Computed values

## GdScSi (space group I4/mmm, #139)
DFT-PBE results
magnetic moment: 2.63 μB per atom

## Sr2Pt2Cd (space group Immm, #71)
DFT-r2SCAN results
magnetic moment: 0.00 μB per atom

## Li2PtIn2 (space group Pn-3m)
DFT-PBE results
magnetic moment: 0.00 μB per atom

## CsAuBrCl2 (space group I4/mcm, #140)
r2SCAN+rVV10 results
magnetic moment: 0.00 μB per atom

## CaIn2As2 (space group P6_3/mmc, #194)
r2SCAN+rVV10 results
magnetic moment: 0.00 μB per atom

## SrCd2P2 (space group P-3m1, #164)
r2SCANh results
magnetic moment: 0.00 μB per atom

## Na2ZnTiO4 (space group C222_1, #20)
DFT-HSE06 results
magnetic moment: 0.00 μB per atom

## Li4Ru5Ge3 (space group P3m1, #156)
DFT-r2SCAN results
remark: the magnetic order is undecided
magnetic moment: 0.00 μB per atom

## K5IO6 (space group Cm, #8)
DFT-PBE results
magnetic moment: 0.00 μB per atom

## GdIrSnH2 (space group P6_3/mmc, #194)
DFT-r2SCAN results
remark: the magnetic order is undecided
magnetic moment: 1.47 μB per atom

## K2CrCl6 (space group I4/mmm, #139)
r2SCAN+U results
remark: the magnetic order is undecided
magnetic moment: 0.00 μB per atom

## LiMnNiSi (space group F-43m, #216)
DFT-PBE results
magnetic moment: 1.00 μB per atom

## Mg4Ni5Si3 (space group Amm2, #38)
DFT-r2SCAN results
magnetic moment: 0.00 μB per atom

## BiCuS2 (space group Pnma)
DFT-PBE results
magnetic moment: 0.00 μB per atom

## SrPtP (space group P-6m2, #187)
r2SCAN+rVV10 results
magnetic moment: 0.00 μB per atom

## PbPtF4 (space group I4/mcm, #140)
DFT-r2SCAN results
magnetic moment: 0.00 μB per atom

## CaCoIr (space group Imma)
DFT-r2SCAN results
magnetic moment: 0.00 μB per atom

## IrF3 (space group R-3c)
DFT-r2SCAN results
magnetic moment: 0.00 μB per atom

## Zr5Zn3 (space group P6_3/mcm, #193)
DFT-PBE results
magnetic moment: 0.00 μB per atom

## barium zirconium borate (space group R-3c, #167)
DFT-PBE results
magnetic moment: 0.00 μB per atom

## LiTmF4 (space group P4/nbm, #125)
DFT-r2SCAN results
remark: 4f moments left out
magnetic moment: 0.00 μB per atom

## LiTlTe2 (space group I-42d, #122)
DFT-PBE results
magnetic moment: 0.00 μB per atom

## La3Pr2Au4 (space group P6_3/mcm, #193)
DFT-r2SCAN results
remark: 4f moments left out
magnetic moment: 0.00 μB per atom

## YBiOSe2 (space group P-3m1)
r2SCAN+rVV10 results
magnetic moment: 0.00 μB per atom